DFT results

According to B3LYP-D4/C-PCM with 12 explicit outer waters, the neutral complex [NbO(C2H3O2)(OH)2(H2O)2] in water (octahedral, singlet, ligand bound by 1 carboxyl O; ligand, in any protonation state: acetate) has a mean niobium–carboxyl oxygen bond length of 2.097 Å, an average niobium–oxo bond length of 1.744 Å, a ⟨r(Nb–OOH)⟩ of 1.935 Å, a mean bond length ⟨Nb–Ow⟩ of 2.319 Å, a number of hydrogen bonds donated to outer-sphere water molecules of 5 and a number of H-bonds accepted by the solute from the outer waters of 6.